Relaxed structures from a DFT study of Co on Ti's site in TiO2 (I41/amd)

They can include metastable forms and reference structures, such as a clean host or a free molecule. Learned potentials proposed many of the starting structures, and made any amorphous part.

A periodic cell (CoO108Ti53, charge -2, net moment 3 μB), relaxed in HSE06:
162
Lattice="-3.7775 7.5551 9.5809 -7.5551 3.7775 -9.5809 -13.2214 -1.8888 4.7904" pbc="T T T"
O -15.135 2.833 -6.401
O -11.379 2.836 -6.371
O -7.561 2.854 -6.255
Ti -13.213 2.831 -5.986
Ti -9.41 2.831 -6.004
Ti -5.721 2.833 -6.012
O -13.244 4.726 -5.566
O -9.47 4.728 -5.567
O -16.995 2.841 -4.01
O -13.226 2.834 -4
O -9.459 2.837 -3.986
O -5.647 2.835 -3.985
O -9.431 6.611 -4.015
Ti -17.003 4.722 -3.596
Ti -13.224 4.715 -3.592
Ti -9.449 4.703 -3.599
O -15.114 4.732 -3.174
O -11.337 4.733 -3.185
O -7.552 4.721 -3.179
O -16.961 0.949 -1.581
O -13.205 0.938 -1.609
O -9.436 0.936 -1.615
O -5.663 0.941 -1.612
O -1.894 0.971 -1.619
O -20.776 4.71 -1.617
O -16.997 4.719 -1.615
O -13.227 4.706 -1.622
O -9.439 4.707 -1.622
O -5.665 4.724 -1.615
O -13.227 8.48 -1.622
O -9.442 8.485 -1.623
Ti -15.132 0.946 -1.195
Ti -7.559 0.941 -1.205
Ti -3.775 0.939 -1.198
Ti -11.339 0.951 -1.198
Ti -18.894 4.721 -1.199
Ti -15.113 4.725 -1.198
Ti -11.333 4.744 -1.2
Ti -7.557 4.725 -1.206
Ti -11.332 8.555 -1.174
O -11.353 10.394 -0.931
O -18.867 2.839 -0.774
O -15.094 2.839 -0.774
O -11.326 2.817 -0.786
O -7.549 2.83 -0.782
O -3.777 2.839 -0.779
O -18.886 6.611 -0.779
O -15.107 6.609 -0.781
O -11.337 6.573 -0.815
O -7.559 6.605 -0.782
O -11.304 8.421 0.729
O -15.121 0.949 0.79
O -11.328 0.94 0.778
O -7.561 0.944 0.778
O -3.791 0.951 0.779
O -18.895 4.726 0.779
O -15.12 4.726 0.779
O -11.33 4.703 0.764
O -7.548 4.718 0.773
O -15.14 8.492 0.775
Ti -18.882 2.818 1.191
Ti -15.103 2.836 1.197
Ti -11.33 2.848 1.182
Ti -7.554 2.829 1.192
Ti -3.775 2.831 1.197
Ti -22.678 6.6 1.197
Ti -18.895 6.604 1.199
Ti -15.11 6.615 1.2
Ti -11.33 6.646 1.17
Ti -7.553 6.609 1.197
Ti -15.086 10.388 1.222
Co -11.344 10.4 1.197
O -16.999 2.845 1.618
O -13.222 2.838 1.605
O -9.44 2.831 1.611
O -5.669 2.835 1.616
O -20.776 6.617 1.617
O -17.006 6.607 1.622
O -13.229 6.607 1.614
O -9.432 6.59 1.619
O -13.308 10.363 1.664
O -11.335 -0.927 3.167
O -7.558 2.838 3.17
O -3.783 2.833 3.174
O -15.114 2.856 3.17
O -11.327 2.856 3.166
O -18.893 6.608 3.176
O -15.117 6.62 3.174
O -11.33 6.629 3.17
O -7.549 6.615 3.177
Ti -13.219 -0.978 3.608
Ti -9.446 -0.95 3.595
Ti -16.999 2.838 3.591
Ti -13.219 2.825 3.591
Ti -9.451 2.837 3.59
Ti -5.671 2.834 3.594
Ti -1.883 2.831 3.593
Ti -20.783 6.619 3.596
Ti -17.002 6.618 3.595
Ti -13.215 6.613 3.59
Ti -9.452 6.617 3.589
Ti -5.669 6.613 3.601
O -13.223 0.991 3.976
O -9.453 0.951 4.011
O -17.003 4.725 4.015
O -13.221 4.747 4.006
O -9.44 4.728 4.009
O -5.669 4.721 4.01
O -20.795 8.497 4.015
O -17.021 8.494 4.019
O -13.238 8.502 4.019
O -9.429 8.498 4.018
O -13.196 -0.857 5.521
O -17 2.836 5.569
O -9.44 2.841 5.564
O -5.678 2.833 5.567
O -13.219 2.862 5.555
O -20.755 6.599 5.567
O -16.997 6.607 5.575
O -13.214 6.618 5.57
O -9.449 6.61 5.569
O -5.665 6.608 5.573
Ti -13.221 0.921 5.964
Ti -16.995 4.722 5.993
Ti -13.219 4.718 5.978
Ti -9.437 4.73 5.987
Ti -5.651 4.717 5.994
Ti -20.812 8.497 6.015
Ti -17.014 8.497 6.004
Ti -13.228 8.503 5.988
Ti -9.433 8.512 5.988
O -15.117 0.959 6.406
O -11.325 0.975 6.411
O -18.883 4.716 6.412
O -15.109 4.728 6.408
O -11.331 4.728 6.408
O -7.559 4.73 6.406
O -3.779 4.703 6.38
O -18.868 8.497 6.421
O -15.105 8.495 6.407
O -11.327 8.506 6.407
O -7.555 8.487 6.41
O -22.587 8.471 6.456
O -16.996 4.716 7.968
O -13.219 4.718 7.966
O -9.444 4.721 7.964
Ti -15.107 4.726 8.39
Ti -11.336 4.725 8.383
Ti -7.554 4.728 8.385
O -15.107 2.83 8.798
O -18.872 6.606 8.808
O -15.101 6.603 8.8
O -11.328 6.609 8.801
O -7.542 6.611 8.803
O -15.116 4.717 10.359
O -11.338 4.721 10.358
Ti -18.868 6.617 10.784
Ti -15.113 6.618 10.779
Ti -11.329 6.608 10.788
O -17.002 6.627 11.172
O -13.228 6.604 11.196
O -9.472 6.609 11.212

A periodic cell (CoO108Ti53, charge -1, net moment 4 μB), relaxed in HSE06:
162
Lattice="-3.7775 7.5551 9.5809 -7.5551 3.7775 -9.5809 -13.2214 -1.8888 4.7904" pbc="T T T"
O -15.113 2.832 -6.406
O -11.331 2.833 -6.407
O -7.539 2.833 -6.334
Ti -13.203 2.833 -6.007
Ti -9.394 2.833 -6.016
Ti -5.702 2.834 -5.98
O -13.222 4.72 -5.572
O -9.447 4.724 -5.569
O -17.001 2.835 -4.012
O -13.22 2.833 -4.012
O -9.439 2.834 -4.005
O -5.664 2.833 -3.999
O -9.444 6.612 -4.012
Ti -17 4.719 -3.594
Ti -13.219 4.712 -3.596
Ti -9.447 4.706 -3.6
O -15.111 4.723 -3.176
O -11.333 4.722 -3.182
O -7.553 4.726 -3.174
O -16.991 0.943 -1.619
O -13.22 0.94 -1.621
O -9.442 0.939 -1.617
O -5.663 0.94 -1.612
O -1.89 0.955 -1.619
O -20.775 4.716 -1.614
O -16.996 4.723 -1.617
O -13.222 4.712 -1.621
O -9.442 4.711 -1.619
O -5.665 4.724 -1.614
O -13.223 8.488 -1.621
O -9.446 8.493 -1.617
Ti -15.127 0.945 -1.202
Ti -11.339 0.944 -1.199
Ti -7.561 0.941 -1.202
Ti -3.78 0.941 -1.195
Ti -18.89 4.725 -1.198
Ti -15.11 4.723 -1.199
Ti -11.332 4.726 -1.197
Ti -7.559 4.723 -1.202
Ti -11.341 8.504 -1.179
O -18.871 2.84 -0.77
O -15.107 2.832 -0.78
O -11.331 2.822 -0.786
O -7.552 2.831 -0.781
O -3.776 2.836 -0.778
O -18.886 6.612 -0.777
O -15.107 6.609 -0.779
O -11.332 6.592 -0.798
O -7.557 6.609 -0.779
O -11.336 10.388 -0.796
O -15.117 0.944 0.778
O -11.335 0.94 0.776
O -7.556 0.944 0.778
O -3.774 0.949 0.779
O -18.891 4.727 0.783
O -15.118 4.72 0.776
O -11.332 4.707 0.767
O -7.553 4.72 0.777
O -11.345 8.444 0.76
O -15.109 8.495 0.778
Ti -18.884 2.833 1.198
Ti -15.105 2.832 1.196
Ti -11.333 2.842 1.19
Ti -7.553 2.83 1.195
Ti -3.772 2.832 1.198
Ti -22.674 6.606 1.199
Ti -18.89 6.611 1.201
Ti -15.106 6.61 1.198
Ti -11.333 6.636 1.192
Ti -7.555 6.609 1.197
Ti -15.042 10.388 1.213
Co -11.258 10.389 1.158
O -16.999 2.836 1.618
O -13.223 2.834 1.609
O -9.442 2.83 1.614
O -5.667 2.834 1.616
O -20.778 6.614 1.618
O -17.001 6.612 1.618
O -13.228 6.592 1.619
O -9.438 6.6 1.62
O -13.221 10.388 1.624
O -11.335 -0.94 3.172
O -15.111 2.841 3.172
O -11.331 2.843 3.169
O -7.556 2.832 3.172
O -3.78 2.83 3.176
O -18.89 6.611 3.176
O -15.113 6.615 3.175
O -11.33 6.619 3.175
O -7.552 6.607 3.175
Ti -13.228 -0.945 3.609
Ti -9.445 -0.945 3.585
Ti -17 2.836 3.593
Ti -13.221 2.833 3.596
Ti -9.447 2.833 3.589
Ti -5.667 2.832 3.593
Ti -1.888 2.834 3.596
Ti -20.785 6.615 3.592
Ti -17.001 6.616 3.592
Ti -13.221 6.614 3.594
Ti -9.447 6.612 3.592
Ti -5.669 6.612 3.594
O -9.446 0.945 4.01
O -13.219 0.964 3.994
O -16.998 4.724 4.012
O -13.22 4.732 4.008
O -9.441 4.722 4.012
O -5.665 4.72 4.01
O -20.783 8.499 4.01
O -16.999 8.5 4.009
O -13.224 8.5 4.012
O -9.425 8.494 4.02
O -13.234 -0.888 5.551
O -17.004 2.837 5.569
O -13.222 2.849 5.559
O -9.443 2.834 5.566
O -5.67 2.831 5.566
O -20.778 6.609 5.569
O -17.001 6.613 5.568
O -13.22 6.614 5.568
O -9.447 6.607 5.572
O -5.67 6.609 5.568
Ti -13.222 0.918 5.984
Ti -16.997 4.724 5.988
Ti -13.22 4.714 5.983
Ti -9.439 4.72 5.989
Ti -5.659 4.717 5.988
Ti -20.784 8.501 5.995
Ti -16.999 8.504 5.99
Ti -13.221 8.503 5.983
Ti -9.434 8.497 5.991
O -15.116 0.966 6.412
O -11.328 0.958 6.411
O -18.887 4.725 6.407
O -15.111 4.727 6.407
O -11.331 4.723 6.409
O -7.556 4.723 6.407
O -3.78 4.723 6.398
O -22.655 8.501 6.423
O -18.886 8.502 6.403
O -15.109 8.5 6.404
O -11.33 8.499 6.409
O -7.555 8.495 6.41
O -16.999 4.719 7.964
O -13.221 4.719 7.965
O -9.442 4.72 7.967
Ti -15.111 4.725 8.387
Ti -11.337 4.726 8.383
Ti -7.557 4.727 8.386
O -15.11 2.833 8.802
O -18.884 6.609 8.801
O -15.108 6.606 8.8
O -11.329 6.61 8.801
O -7.538 6.61 8.8
O -15.112 4.721 10.359
O -11.335 4.723 10.36
Ti -18.874 6.611 10.78
Ti -15.108 6.613 10.782
Ti -11.31 6.61 10.787
O -17.002 6.61 11.189
O -13.223 6.61 11.199
O -9.446 6.611 11.199

A periodic cell (CoO108Ti53, net moment 1 μB), relaxed in HSE06:
162
Lattice="-3.7775 7.5551 9.5809 -7.5551 3.7775 -9.5809 -13.2214 -1.8888 4.7904" pbc="T T T"
O -11.29 2.836 -6.452
O -7.555 2.833 -6.505
O -15.092 2.837 -6.411
Ti -13.208 2.837 -6.013
Ti -9.417 2.84 -6.034
Ti -5.694 2.833 -6.038
O -13.201 4.72 -5.573
O -9.434 4.725 -5.577
O -16.999 2.838 -4.016
O -13.216 2.833 -4.024
O -9.421 2.832 -4.043
O -5.696 2.832 -4.042
O -9.463 6.611 -4.006
Ti -16.991 4.721 -3.59
Ti -13.208 4.716 -3.594
Ti -9.447 4.714 -3.601
O -15.102 4.718 -3.173
O -11.328 4.707 -3.171
O -7.558 4.726 -3.175
O -17.037 0.94 -1.66
O -13.233 0.942 -1.626
O -9.448 0.944 -1.621
O -1.884 0.928 -1.605
O -5.668 0.95 -1.622
O -20.776 4.726 -1.604
O -16.99 4.72 -1.612
O -13.212 4.719 -1.613
O -9.447 4.719 -1.615
O -5.668 4.713 -1.623
O -13.212 8.514 -1.599
O -9.449 8.517 -1.599
Ti -15.12 0.94 -1.223
Ti -11.334 0.933 -1.199
Ti -7.557 0.944 -1.202
Ti -3.782 0.953 -1.201
Ti -18.874 4.72 -1.194
Ti -15.101 4.714 -1.198
Ti -11.327 4.697 -1.177
Ti -7.557 4.719 -1.201
Ti -11.333 8.456 -1.144
O -18.893 2.832 -0.791
O -15.118 2.821 -0.785
O -11.334 2.831 -0.777
O -7.559 2.831 -0.779
O -3.775 2.836 -0.779
O -18.883 6.612 -0.775
O -15.101 6.604 -0.781
O -11.328 6.627 -0.755
O -7.556 6.606 -0.781
O -11.331 10.389 -0.613
O -15.104 0.94 0.772
O -11.342 0.942 0.779
O -7.554 0.944 0.778
O -3.777 0.95 0.773
O -18.884 4.717 0.779
O -15.111 4.712 0.775
O -11.333 4.719 0.782
O -7.552 4.719 0.777
O -15.107 8.493 0.773
O -11.332 8.503 0.833
Ti -18.89 2.822 1.187
Ti -15.106 2.818 1.198
Ti -11.339 2.84 1.211
Ti -7.553 2.83 1.199
Ti -3.776 2.835 1.198
Ti -22.674 6.616 1.209
Ti -18.888 6.607 1.197
Ti -15.108 6.601 1.194
Ti -11.333 6.645 1.24
Ti -7.553 6.606 1.197
Ti -15.071 10.387 1.168
Co -11.332 10.388 1.16
O -17.001 2.82 1.613
O -13.224 2.83 1.624
O -9.445 2.833 1.624
O -5.667 2.835 1.62
O -20.783 6.602 1.62
O -17 6.608 1.613
O -13.228 6.598 1.624
O -9.436 6.599 1.627
O -13.169 10.39 1.551
O -11.336 -0.958 3.191
O -15.11 2.823 3.176
O -11.338 2.826 3.182
O -7.553 2.832 3.179
O -3.78 2.836 3.179
O -18.887 6.612 3.173
O -15.113 6.605 3.176
O -11.333 6.604 3.184
O -7.55 6.607 3.179
Ti -13.225 -0.901 3.642
Ti -9.443 -0.936 3.588
Ti -17.006 2.836 3.589
Ti -9.444 2.837 3.596
Ti -5.668 2.837 3.599
Ti -1.902 2.838 3.602
Ti -13.229 2.853 3.614
Ti -20.78 6.605 3.593
Ti -17.003 6.614 3.59
Ti -13.235 6.623 3.6
Ti -9.432 6.613 3.598
Ti -5.664 6.614 3.596
O -13.223 0.923 4.039
O -9.439 0.946 4.011
O -16.999 4.721 4.009
O -13.224 4.714 4.013
O -9.443 4.72 4.017
O -5.659 4.724 4.022
O -20.768 8.502 4.001
O -16.982 8.506 3.999
O -13.215 8.499 3.998
O -9.451 8.498 4.001
O -13.223 -0.95 5.625
O -17.005 2.836 5.567
O -13.222 2.832 5.576
O -9.437 2.834 5.574
O -5.655 2.833 5.574
O -20.779 6.606 5.563
O -17.003 6.615 5.562
O -13.229 6.613 5.564
O -9.431 6.614 5.572
O -5.665 6.616 5.572
Ti -13.22 0.904 6.035
Ti -16.998 4.723 5.986
Ti -13.22 4.706 5.996
Ti -9.437 4.721 5.992
Ti -5.653 4.726 5.997
Ti -20.809 8.5 5.96
Ti -17.006 8.507 5.979
Ti -13.224 8.502 5.979
Ti -9.443 8.507 5.979
O -22.716 8.5 6.343
O -15.118 0.958 6.419
O -11.323 0.955 6.418
O -18.887 4.724 6.409
O -15.112 4.724 6.41
O -11.329 4.728 6.409
O -7.546 4.719 6.413
O -3.777 4.744 6.436
O -18.899 8.503 6.393
O -15.112 8.507 6.406
O -11.335 8.495 6.405
O -7.552 8.519 6.407
O -16.999 4.726 7.966
O -13.221 4.718 7.966
O -9.441 4.717 7.967
Ti -15.113 4.722 8.388
Ti -11.33 4.722 8.385
Ti -7.551 4.715 8.385
O -15.116 2.838 8.813
O -18.896 6.614 8.8
O -15.114 6.612 8.806
O -11.329 6.611 8.802
O -7.556 6.611 8.791
O -15.108 4.726 10.365
O -11.338 4.723 10.363
Ti -18.878 6.613 10.786
Ti -15.115 6.615 10.793
Ti -11.319 6.611 10.779
O -16.998 6.599 11.226
O -13.221 6.62 11.206
O -9.429 6.611 11.184

A periodic cell (CoO108Ti53, charge +1, net moment 2 μB), relaxed in HSE06:
162
Lattice="-3.7775 7.5551 9.5809 -7.5551 3.7775 -9.5809 -13.2214 -1.8888 4.7904" pbc="T T T"
O -11.235 2.836 -6.521
O -7.615 2.832 -6.527
O -15.091 2.835 -6.405
Ti -13.242 2.836 -5.97
Ti -5.721 2.832 -6.042
Ti -9.425 2.838 -5.888
O -13.185 4.718 -5.577
O -9.441 4.739 -5.568
O -17.006 2.837 -4.016
O -13.222 2.833 -4.034
O -9.431 2.832 -4.038
O -5.71 2.833 -4.044
O -9.459 6.622 -3.997
Ti -16.99 4.732 -3.588
Ti -13.21 4.738 -3.589
Ti -9.445 4.779 -3.581
O -15.103 4.72 -3.173
O -11.33 4.711 -3.17
O -7.561 4.731 -3.174
O -17.05 0.941 -1.656
O -13.239 0.946 -1.629
O -9.454 0.938 -1.623
O -1.882 0.901 -1.607
O -5.675 0.966 -1.625
O -20.776 4.729 -1.606
O -16.992 4.721 -1.611
O -13.215 4.724 -1.614
O -9.448 4.734 -1.613
O -5.669 4.707 -1.623
O -13.206 8.542 -1.599
O -9.438 8.498 -1.608
Ti -15.133 0.946 -1.219
Ti -11.341 0.941 -1.198
Ti -3.77 0.947 -1.213
Ti -7.55 0.953 -1.201
Ti -18.876 4.718 -1.192
Ti -15.107 4.718 -1.196
Ti -11.332 4.696 -1.178
Ti -7.551 4.72 -1.197
Ti -11.32 8.447 -1.161
O -18.913 2.828 -0.794
O -15.124 2.826 -0.785
O -11.334 2.835 -0.778
O -7.568 2.832 -0.78
O -3.777 2.826 -0.773
O -18.886 6.61 -0.777
O -15.104 6.614 -0.775
O -11.332 6.626 -0.758
O -7.546 6.606 -0.778
O -11.232 10.388 -0.647
O -15.105 0.943 0.771
O -11.343 0.948 0.777
O -7.566 0.944 0.774
O -3.721 0.928 0.78
O -18.877 4.717 0.778
O -15.11 4.718 0.777
O -11.333 4.722 0.784
O -7.548 4.717 0.78
O -15.051 8.515 0.781
O -11.333 8.507 0.817
Ti -15.275 10.385 1.143
Co -11.295 10.386 1.119
Ti -18.891 2.821 1.185
Ti -15.111 2.821 1.198
Ti -11.335 2.843 1.215
Ti -7.556 2.83 1.201
Ti -3.773 2.834 1.196
Ti -22.664 6.642 1.21
Ti -18.887 6.608 1.193
Ti -15.104 6.6 1.193
Ti -11.326 6.634 1.24
Ti -7.555 6.604 1.197
O -13.075 10.386 1.284
O -17.003 2.817 1.612
O -13.225 2.834 1.625
O -9.445 2.835 1.625
O -5.661 2.813 1.615
O -20.775 6.608 1.617
O -16.992 6.63 1.608
O -13.224 6.598 1.627
O -9.437 6.6 1.623
O -11.332 -0.933 3.184
O -15.113 2.82 3.175
O -11.337 2.824 3.182
O -7.549 2.832 3.176
O -3.779 2.845 3.178
O -18.881 6.613 3.171
O -15.111 6.593 3.175
O -11.333 6.598 3.182
O -7.553 6.612 3.178
Ti -13.22 -0.893 3.633
Ti -9.456 -0.935 3.617
Ti -17.007 2.832 3.588
Ti -9.442 2.841 3.597
Ti -5.666 2.839 3.592
Ti -13.23 2.851 3.602
Ti -1.904 2.85 3.593
Ti -20.771 6.604 3.592
Ti -16.999 6.61 3.585
Ti -13.235 6.607 3.591
Ti -9.432 6.614 3.6
Ti -5.666 6.615 3.589
O -13.228 0.925 4.035
O -9.433 0.949 4.016
O -17.001 4.718 4.008
O -13.225 4.708 4.017
O -9.441 4.721 4.018
O -5.659 4.725 4.018
O -20.775 8.501 4.003
O -16.964 8.507 3.996
O -13.223 8.483 4.007
O -9.473 8.503 3.998
O -13.227 -0.956 5.609
O -17.006 2.831 5.568
O -13.221 2.824 5.58
O -9.439 2.836 5.575
O -5.656 2.834 5.573
O -20.78 6.607 5.565
O -17.009 6.615 5.561
O -13.233 6.599 5.577
O -9.427 6.618 5.571
O -5.665 6.618 5.568
Ti -13.213 0.914 6.036
Ti -17.002 4.716 5.984
Ti -13.22 4.684 6.005
Ti -9.44 4.725 5.994
Ti -5.648 4.736 5.991
Ti -13.227 8.439 5.998
Ti -20.793 8.49 5.967
Ti -17.002 8.488 5.986
Ti -9.455 8.511 5.978
O -15.114 0.959 6.421
O -11.325 0.95 6.415
O -18.888 4.722 6.407
O -15.115 4.719 6.409
O -11.329 4.727 6.406
O -7.541 4.717 6.413
O -3.774 4.744 6.43
O -22.723 8.499 6.357
O -18.906 8.504 6.393
O -15.118 8.504 6.404
O -11.341 8.489 6.401
O -7.552 8.526 6.405
O -17.001 4.728 7.963
O -13.223 4.714 7.964
O -9.444 4.706 7.965
Ti -15.114 4.725 8.38
Ti -11.321 4.716 8.38
Ti -7.536 4.72 8.37
O -15.115 2.843 8.814
O -18.901 6.617 8.799
O -15.122 6.615 8.805
O -11.342 6.611 8.801
O -7.634 6.612 8.765
O -15.11 4.733 10.367
O -11.345 4.724 10.359
Ti -18.891 6.613 10.775
Ti -15.145 6.625 10.783
Ti -11.413 6.608 10.758
O -17 6.607 11.217
O -13.23 6.619 11.203
O -9.468 6.612 11.166

A periodic cell (CoO108Ti53, charge +2, net moment 3 μB), relaxed in HSE06:
162
Lattice="-3.7775 7.5551 9.5809 -7.5551 3.7775 -9.5809 -13.2214 -1.8888 4.7904" pbc="T T T"
O -11.27 2.84 -6.454
O -7.494 2.779 -6.519
O -15.079 2.847 -6.413
Ti -13.198 2.842 -6.005
Ti -9.394 2.832 -6.04
Ti -5.68 2.822 -5.888
O -13.188 4.72 -5.576
O -9.388 4.72 -5.581
O -17.052 2.808 -4.013
O -13.201 2.832 -4.028
O -9.41 2.834 -4.041
O -5.685 2.829 -4.037
O -9.468 6.608 -4.009
O -20.792 2.749 -3.765
Ti -16.995 4.705 -3.59
Ti -13.209 4.714 -3.597
Ti -9.442 4.724 -3.594
O -15.114 4.691 -3.184
O -11.327 4.704 -3.173
O -7.556 4.729 -3.169
O -17.091 0.946 -1.731
O -13.232 0.944 -1.616
O -5.669 0.938 -1.622
O -1.902 0.945 -1.617
O -9.443 0.956 -1.615
O -17.005 4.733 -1.623
O -13.22 4.722 -1.621
O -9.447 4.722 -1.616
O -5.668 4.729 -1.617
O -20.779 4.819 -1.582
O -13.219 8.512 -1.611
O -9.463 8.558 -1.599
Ti -11.321 0.938 -1.174
Ti -7.56 0.946 -1.18
Ti -15.082 0.952 -1.183
Ti -3.795 0.952 -1.184
Ti -18.88 4.723 -1.186
Ti -15.108 4.727 -1.208
Ti -11.333 4.698 -1.191
Ti -7.562 4.721 -1.191
Ti -11.35 8.442 -1.165
O -18.914 2.842 -0.783
O -15.142 2.825 -0.792
O -11.336 2.839 -0.771
O -7.551 2.837 -0.773
O -3.79 2.835 -0.777
O -18.874 6.62 -0.767
O -15.107 6.603 -0.785
O -11.33 6.628 -0.77
O -7.562 6.618 -0.775
O -11.416 10.444 -0.629
O -15.113 0.946 0.755
O -7.55 0.949 0.783
O -3.776 0.943 0.769
O -11.329 0.95 0.783
O -18.883 4.724 0.788
O -15.111 4.712 0.772
O -11.335 4.729 0.783
O -7.554 4.726 0.783
O -15.102 8.493 0.772
O -11.343 8.514 0.794
Co -11.351 10.368 1.134
Ti -15.132 2.841 1.196
Ti -11.323 2.845 1.211
Ti -7.546 2.841 1.204
Ti -3.779 2.833 1.2
Ti -18.898 2.879 1.21
Ti -22.686 6.626 1.201
Ti -18.888 6.635 1.207
Ti -15.115 6.608 1.19
Ti -11.329 6.621 1.237
Ti -7.554 6.609 1.195
Ti -15.089 10.378 1.17
O -17.003 2.827 1.616
O -13.225 2.836 1.633
O -9.444 2.84 1.627
O -5.662 2.837 1.619
O -20.791 6.598 1.621
O -16.999 6.614 1.61
O -13.226 6.607 1.619
O -9.442 6.603 1.625
O -13.153 10.386 1.567
O -11.335 -0.988 3.191
O -15.11 2.809 3.176
O -11.339 2.806 3.184
O -7.55 2.825 3.181
O -3.768 2.837 3.171
O -18.884 6.602 3.174
O -15.11 6.602 3.169
O -11.332 6.598 3.174
O -7.554 6.588 3.175
Ti -13.24 -0.876 3.496
Ti -9.439 -0.95 3.583
Ti -17.004 2.831 3.601
Ti -9.438 2.821 3.596
Ti -5.664 2.833 3.597
Ti -1.898 2.821 3.613
Ti -13.227 2.876 3.569
Ti -20.799 6.607 3.574
Ti -17.009 6.604 3.585
Ti -13.241 6.627 3.572
Ti -9.431 6.586 3.589
Ti -5.667 6.604 3.585
O -9.431 0.93 4.016
O -16.993 4.719 4.012
O -13.223 4.714 4.011
O -9.444 4.704 4.022
O -5.656 4.723 4.015
O -20.692 8.498 3.975
O -16.959 8.505 4
O -13.201 8.502 3.999
O -9.435 8.474 4.014
O -13.223 0.891 4.095
O -16.984 2.832 5.575
O -9.467 2.813 5.582
O -5.663 2.829 5.572
O -13.226 2.867 5.598
O -20.832 6.626 5.574
O -16.988 6.617 5.561
O -13.229 6.625 5.564
O -9.443 6.594 5.582
O -5.664 6.62 5.568
Ti -20.601 8.488 5.937
Ti -16.995 4.729 5.984
Ti -9.442 4.69 6
Ti -5.662 4.715 5.988
Ti -13.219 4.803 6.014
Ti -9.455 8.435 5.99
Ti -16.913 8.502 5.957
Ti -13.192 8.537 5.979
Ti -13.226 1.119 6.062
O -22.81 8.478 6.094
O -15.095 0.894 6.405
O -11.355 0.886 6.409
O -18.89 4.741 6.4
O -15.112 4.735 6.415
O -11.336 4.731 6.416
O -7.553 4.708 6.405
O -3.784 4.736 6.422
O -18.854 8.501 6.374
O -15.096 8.512 6.411
O -11.333 8.494 6.405
O -7.564 8.509 6.395
O -17.005 4.738 7.964
O -13.224 4.738 7.97
O -9.443 4.716 7.968
Ti -15.123 4.711 8.383
Ti -11.33 4.72 8.389
Ti -7.555 4.719 8.379
O -15.133 2.846 8.813
O -18.93 6.618 8.792
O -15.108 6.618 8.813
O -11.324 6.614 8.811
O -7.552 6.609 8.79
O -15.117 4.733 10.37
O -11.342 4.729 10.375
Ti -18.943 6.596 10.76
Ti -15.069 6.607 10.775
Ti -11.301 6.618 10.781
O -17.004 6.642 11.216
O -13.217 6.627 11.2
O -9.417 6.608 11.179
